Computed values

Q: What does DFT (PBE) give for ordered Sn0.75Si0.25O2 in Cmmm (uniaxially strained by +2% along [001])?
A: The computed E_gap is 0.82 eV.

Q: What does DFT (PBEsol) give for Co4 Nb1 W1 in F-43m (-2.25% axial strain along [110] at fixed cross-section)?
A: The computed E_gap is 0.00 eV.